V_O in amorphous In-Ga-Zn-O (In:Ga:Zn = 1:1:4 at. ratio), 156-atom cell, configuration 4 / HSE06 (relaxed in HSE06) + transition-state theory with r2SCAN prefactors (remark: a learned potential made the glass; not checked against measurements; the highest saddle's energy is only estimated) / log₁₀(D / cm² s⁻¹) in charge state +2 at 100 °C: -21.1 / log₁₀(D / cm² s⁻¹) in charge state +2 at 200 °C: -16.8 / log₁₀(D / cm² s⁻¹) in charge state +2 at 300 °C: -14.0 / log₁₀(D / cm² s⁻¹) in charge state +2 at 400 °C: -12.0
V_O in amorphous In-Ga-Zn-O (In:Ga:Zn = 1:1:2 at. ratio), 162-atom cell, configuration 6 / r2SCAN + transition-state theory (remark: a learned potential made the glass; not checked against measurements) / base-10 logarithm of the defect diffusivity in cm²/s at 100 °C, Fermi energy at the conduction band edge, with trapping at charge 0: -18.1 / base-10 logarithm of the defect diffusivity in cm²/s at 200 °C, Fermi energy at the conduction band edge, with trapping at charge 0: -14.6 / base-10 logarithm of the defect diffusivity in cm²/s at 300 °C, Fermi energy at the conduction band edge, with trapping at charge 0: -12.3 / base-10 logarithm of the defect diffusivity in cm²/s at 400 °C, Fermi energy at the conduction band edge, with trapping at charge 0: -10.7
interstitial H in amorphous Ga-Zn oxide (Ga:Zn = 5:1), 174-atom sample no. 7 / HISS + transition-state theory with r2SCAN prefactors (remark: a learned potential made the glass; the activation energy is too high, to judge by measurements) / log₁₀(D / cm² s⁻¹) in charge state +1 at 100 °C: -19.6 / log₁₀(D / cm² s⁻¹) in charge state +1 at 200 °C: -15.8 / log₁₀(D / cm² s⁻¹) in charge state +1 at 300 °C: -13.2 / log₁₀(D / cm² s⁻¹) in charge state +1 at 400 °C: -11.4
V_O in low-density a-InGaZnO₄ (5.53 g/cm³), 168-atom cell, configuration 7 / HISS + transition-state theory with r2SCAN prefactors (remark: a learned potential made the glass; not checked against measurements; the highest saddle's energy is only estimated) / log₁₀(D / cm² s⁻¹) in charge state +2 at 100 °C: -25.3 / log₁₀(D / cm² s⁻¹) in charge state +2 at 200 °C: -20.2 / log₁₀(D / cm² s⁻¹) in charge state +2 at 300 °C: -16.8 / log₁₀(D / cm² s⁻¹) in charge state +2 at 400 °C: -14.4